Computed values

rev-vdW-DF2//r2SCAN+rVV10 predicts that the clean Pt(111) surface after uptake of 11.2 O atoms/nm² (lateral cell area of 0.80 nm²) (remark: a rebuilt layer, which a real surface needn't reach; r2SCAN+rVV10 missed its lab check on level shifts; r2SCAN+rVV10's magnetism here may be an artefact) has a work function (WF) of 6.47 eV and a work function change upon surface modification of 0.54 eV. transition-state theory on r2SCAN+rVV10 predicts that the reaction CH3O3S* + H* → MeSO3H at a full inhibitor layer of methanesulfonic acid (bound by MeSO3H + OH* → CH3SO3* + H2O; 3.4 per nm²) on amorphous SiO2 with 4.1 OH per nm² (1.45 nm² cell) (remark: this method missed its lab check on layers' densities and losses; one patch of a glass that a learned potential made; the products lie above the transition state; the slab has a lower form) has an Arrhenius activation energy for the forward reaction (250 °C) of 1.01 eV, a log10 A_fwd (pre-exponential in s⁻¹, T = 250 °C) of 12.1 and a common logarithm of the forward-reaction rate coefficient in s⁻¹ at 250 °C of 2.4.